| Crystal | Space group | Case | Theory | Energy given off on taking up solid Sn [eV per Sn atom] | First-step mass gain due to Sn uptake [%] | Energy given off on taking up solid Tl [eV per Tl atom] | First-step mass gain due to Tl uptake [%] | Energy given off on taking up solid Zn [eV per Zn atom] | First-step mass gain due to Zn uptake [%] |
|---|---|---|---|---|---|---|---|---|---|
| Sr2PtHg | Amm2 | species: Cd Ga Ge Sn Tl Zn | r²SCAN+rVV10 | 1.33 | 10.4 | 0.55 | 17.9 | 0.65 | 5.7 |